| Formula | Space group | Case | Functional | Remark | Energy of formation [eV] | expt. |
|---|---|---|---|---|---|---|
| monoclinic Ti2SiGe | P21/m | neutral Ti vacancy defect (site 4 of 4), 32-atom cell, chemical potentials of the pure elements | GGA-PBEsol | - | 2.62 | - |
| PtNiSi | I-4m2 | neutral Pt vacancy, 24-atom cell, from the pure elements | GGA-PBE | - | 2.46 | - |
| galena (PbS) | - | neutral S on the Pb site, S-rich limit, 32-atom supercell | SevenNet-l3i5 (machine-learned potential) | - | 1.30 | - |
| rhombohedral TiSiC2 | R3m | neutral Ti interstitial, 28-atom cell, chemical potentials of the pure elements | GGA-PBE | - | 2.04 | - |
| trigonal MgZn3O4 | P3m1 | neutral O vacancy defect (site 3 of 4), 32-atom cell, chemical potentials of the pure elements | PBE+D3 | - | 5.51 | - |
| rhombohedral Au5CuSn6 | R-3 | neutral Au vacancy defect (site 3 of 3), 24-atom cell, chemical potentials of the pure elements | WC | doubtful: it includes the strain energy of another functional's geometry | 0.65 | - |
| GaAl7 | Cmmm | neutral Ga-on-Al antisite (next to 12 Al), 32-atom cell, Ga-rich | PET-OMat-S (machine-learned potential) | - | 0.12 | - |
| α-cristobalite SiO2 | P41212 | neutral Si vacancy defect, Si-rich limit, 24-atom supercell | SevenNet-l3i5 (machine-learned potential) | - | 15.84 | - |
| rhombohedral Zn3InAlO6 | R3m | neutral O vacancy defect (site 3 of 6), 33-atom cell, chemical potentials of the pure elements | DFT-LDA | doubtful: it includes the strain energy of another functional's geometry | 5.50 | - |
| face-centered cubic Ag | - | neutral Ag vacancy, 27-atom cell, chemical potentials of the pure elements | PET-OMAD-S (machine-learned potential) | - | 1.00 | Ag (fcc, Fm-3m): vacancy formation energy 1.1 eV |
| orthorhombic LuCu4Al8 | Immm | neutral Lu on the Cu site, 26-atom cell, chemical potentials of the pure elements | GGA-PBE | - | 2.27 | - |
| orthorhombic MoRu7 | Cmm2 | neutral Mo vacancy defect, Mo-rich limit, 32-atom supercell | GGA-PBEsol | - | 3.20 | - |
| hexagonal GaN | P63mc | neutral interstitial Li, +4.5% biaxial (0001) strain, 36-atom supercell, N-rich conditions | r²SCAN+D3(BJ) | doubtful: it includes the strain energy of another functional's geometry | 1.39 | - |
| tetragonal K3Ta2NbO9 | P4/mmm | neutral O vacancy defect (site 2 of 4), 30-atom cell, chemical potentials of the pure elements | GGA-PBEsol | - | 5.60 | - |
| orthorhombic Si3Ge5 | Pmm2 | neutral Ge vacancy defect (site 3 of 4), +0.75% biaxial strain in the (100) plane (cubic {110}), 32-atom supercell, Ge-rich conditions | optB88-vdW | doubtful: it includes the strain energy of another functional's geometry | 2.53 | - |
| hexagonal NbSiC2 | P63mc | neutral C on the Si site, 32-atom cell, chemical potentials of the pure elements | GGA-PBEsol | doubtful: it includes the strain energy of another functional's geometry | 4.17 | - |
| β-Si3N4 | P63/m | neutral Si vacancy, 28-atom cell, N-rich | MACE-MPA-0 (machine-learned potential) | - | 8.89 | - |
| orthorhombic Mg3ZnF8 | Pmmm | neutral Mg vacancy defect (site 3 of 3), 36-atom cell, chemical potentials of the pure elements | SevenNet-0+D3(BJ) (machine-learned potential) | - | 11.95 | - |
| cubic Ba4As3 | I-43d | neutral interstitial O, As-rich limit, 28-atom supercell | GGA-PBEsol | - | -2.53 | - |
| monoclinic Zn5S2Te3 | Cm | neutral interstitial H, 30-atom cell, chemical potentials of the pure elements | r²SCAN | - | 1.74 | - |
| tetragonal ZrVF6 | I4/mmm | neutral Zr on the vanadium site, 32-atom cell, chemical potentials of the pure elements | r²SCAN | - | 1.08 | - |
| GaAl5P3As3 | P3m1 | neutral As-on-P antisite (site 3 of 3), 48-atom cell, from the pure elements | GGA-PBEsol | - | 0.27 | - |
| hexagonal WMoTe4 | P-6m2 | neutral Mo interstitial, 24-atom cell, chemical potentials of the pure elements | MACE-MPA-0 (machine-learned potential) | doubtful: it includes the strain energy of another functional's geometry | 2.81 | - |
| rhombohedral MgZn4SSe4 | R3m | neutral Se vacancy defect (site 3 of 4), 30-atom cell, chemical potentials of the pure elements | DFT-LDA | doubtful: it includes the strain energy of another functional's geometry | 4.04 | - |
| NbTiS4 | P-6m2 | neutral Nb vacancy, 24-atom cell, from the pure elements | MACE-MPA-0 (machine-learned potential) | doubtful: it includes the strain energy of another functional's geometry | 5.63 | - |
| wurtzite InAs | P63mc | neutral In interstitial, -3% biaxial (0001) strain, 36-atom supercell, In-rich conditions | GGA-PBE | doubtful | 2.25 | - |
| GaVTe4 | P2/m | neutral Te vacancy (next to 2 Ga and 1 V), 24-atom cell, from the pure elements | r²SCAN | doubtful: it includes the strain energy of another functional's geometry | 0.58 | - |
| trigonal InGaP2 | P3m1 | neutral In interstitial, 32-atom cell, chemical potentials of the pure elements | DFT-LDA | - | 2.67 | - |
| ZrTiSiGe | Pm | neutral Ti vacancy (site 4 of 4), 32-atom cell, from the pure elements | GGA-PBEsol | - | 2.68 | - |
| WTe2 | - | neutral W on the Te site in a sheet, W-rich limit, 36-atom supercell | r²SCAN | doubtful: it includes the strain energy of another functional's geometry | 4.43 | - |
| monoclinic Cd3SeTe2 | C2 | neutral Se on the Te site, 24-atom cell, chemical potentials of the pure elements | r²SCAN | doubtful: it includes the strain energy of another functional's geometry | -0.48 | - |
| trigonal CdZnSSe | P3m1 | neutral interstitial H, 36-atom cell, chemical potentials of the pure elements | PBE+D3(BJ) | doubtful: it includes the strain energy of another functional's geometry | 1.93 | - |